BiTi11N11 in I4/mmm; r2SCAN; net moment 0.00 μB/atom